Calculated properties

r²SCAN gives VTiMgB2N2 (R3m, #160) (remark: the magnetic order is undecided) a magnetization M of 0.0 Bohr magnetons per atom.